Calculated properties

theta-aluminum oxide, substitutional silicon impurity at the aluminum site (Si_Al), Al site with 4 O ligands, mean bond length 1.77 Å, net spin moment 0 μB when the charge is +1 and 1 μB when it is 0
functional: HISS
remark: one charge is never the lowest (negative U); from an extrapolated curve; such values missed their lab check
structural relaxation energy of the q = 0 state from the atomic positions of the q = +1 state: 2.71 eV
HR factor, q = 0, starting at the q = +1 geometry: 39

zinc-blende GaSb (F-43m), vacancy of Sb, net spin 1 μB at charge 0 and 0 μB at charge -1
functional: HISS
remark: one charge is never the lowest (negative U); the same atoms are lower as another defect; such values missed their lab check
structural relaxation energy of the q = -1 state from the atomic positions of the q = 0 state: 0.43 eV

wurtzite zinc(II) oxide, substitutional tin impurity at the zinc site (Sn_Zn), spin-polarized, total moment 0 μB at charge state +2 and 1 μB at charge state +1
functional: HSE
remark: such values missed their lab check
structural relaxation energy of the q = +2 state from the atomic positions of the q = +1 state: 0.50 eV
HR factor, q = +2, starting at the q = +1 geometry: 9.4
energy of the effective phonon mode at charge +2, 1D configuration coordinate for the +2/+1 transition: 46 meV
energy of the effective phonon mode at charge +1, 1D configuration coordinate for the +2/+1 transition: 29 meV
PL FWHM (0 K, hole capture, initial charge +1): 0.43 eV

Si2N2O (Cmc21), B on Si's site, net spin 2 μB at charge +1 and 1 μB at charge 0
functional: DD-r2SCAN
remark: such values missed their lab check
structural relaxation energy of the q = +1 state from the atomic positions of the q = 0 state: 1.09 eV
HR factor, q = +1, starting at the q = 0 geometry: 14
energy of the effective phonon mode at charge +1, 1D configuration coordinate for the +1/0 transition: 71 meV
structural relaxation energy of the q = 0 state from the atomic positions of the q = +1 state: 1.19 eV
HR factor, q = 0, starting at the q = +1 geometry: 14
energy of the effective phonon mode at charge 0, 1D configuration coordinate for the +1/0 transition: 80 meV

monoclinic hafnia (No. 14), complex of an oxygen vacancy and a substitutional carbon impurity at the oxygen site (V_O–C_O), 4-fold Hf-coordinated O site (mean distance 2.20 Å) and 3-fold Hf-coordinated O site (mean distance 2.08 Å), total magnetic moment 0 μB for q = 0 and 1 μB for q = -1
functional: r²SCAN
remark: such values missed their lab check
structural relaxation energy of the q = 0 state from the atomic positions of the q = -1 state: 1.03 eV
HR factor, q = 0, starting at the q = -1 geometry: 34
energy of the effective phonon mode at charge 0, 1D configuration coordinate for the 0/-1 transition: 24 meV
structural relaxation energy of the q = -1 state from the atomic positions of the q = 0 state: 0.95 eV
HR factor, q = -1, starting at the q = 0 geometry: 32
energy of the effective phonon mode at charge -1, 1D configuration coordinate for the 0/-1 transition: 24 meV

cubic Sc2O3 (Ia-3), Zr on Sc's site, on the Sc site with 6 O neighbours at a mean 2.12 Å, net spin 0 μB at charge +1 and 1 μB at charge 0
functional: r²SCAN
remark: one charge is never the lowest (negative U); such values missed their lab check
structural relaxation energy of the q = +1 state from the atomic positions of the q = 0 state: 1.21 eV
HR factor, q = +1, starting at the q = 0 geometry: 27
energy of the effective phonon mode at charge +1, 1D configuration coordinate for the +1/0 transition: 40 meV
energy of the effective phonon mode at charge 0, 1D configuration coordinate for the +1/0 transition: 36 meV
PL FWHM (0 K, hole capture, initial charge 0): 0.60 eV

cubic indium(III) phosphide (No. 216), substitutional gold impurity at the indium site (Au_In)
functional: r2SCAN+rVV10 with HSE06 band edges
remark: unreliable, as a larger cell changes the relaxation energy greatly
lattice relaxation energy for electron capture by the 0 charge state: 0.16 eV

low quartz (silicon dioxide), complex of fluorine in an interstitial position and a substitutional carbon impurity at the silicon site (F_i–C_Si), spin-polarized, total moment 1 μB at charge state -2 and 0 μB at charge state -3
functional: r²SCAN
remark: it has rearranged away from the named sites; the pair isn't bound at some charges; an unsure charge correction; from an extrapolated curve; such values missed their lab check
structural relaxation energy of the q = -3 state from the atomic positions of the q = -2 state: 3.28 eV